DFT results

With r2SCAN meta-GGA, we obtain for Mo2As3 (C2/m) a bulk modulus of 124 GPa.
With Boltzmann equation in the hybrid HSE06, we obtain for CaTaO2N (Pmc2_1) a κ_C/(κ_P + κ_C) at 300 K (phonon BTE, HSE06) of 18.00 %, a max/min LTC anisotropy at 300 K (DFT-HSE06 + BTE) of 1.27, a phonon thermal conductivity κ_ph at 300 K in the direction of poorest heat conduction, calculated with HSE06 of 3.19 W/(m K), a mode-averaged relative phonon linewidth ⟨Γ/ω⟩ (HSE06 + BTE, 300 K) of 2.70 % and an average κ_L at 300 K (HSE06, BTE) of 3.73 W/(m K).
Calculations on SrSc2S4 (Pnma) with r2SCAN meta-GGA yield a r2SCAN-BTE κ_l ∥ a at 300 K of 2.77 W/(m K), a b-axis lattice thermal conductivity at 300 K from the Boltzmann transport equation with r2SCAN of 5.90 W/(m K), a c-axis phonon thermal conductivity κ_ph at T = 300 K (Boltzmann transport equation, r²SCAN meta-GGA) of 2.71 W/(m K), a κ-weighted median phonon MFP (r2SCAN, BTE, 300 K) of 24.6 nm, an average lattice thermal conductivity κ_L at 300 K without isotope scattering (Boltzmann transport equation, r2SCAN) of 3.82 W/(m K) and a τ_4ph⁻¹/τ_tot⁻¹ for heat-carrying modes (r2SCAN-BTE, T = 300 K) of 5.5 %.
Calculations on a (100) slab of wurtzite-derived MgGeN2 with DFT (PBEsol) yield a γ_surf of 1.75 J/m2.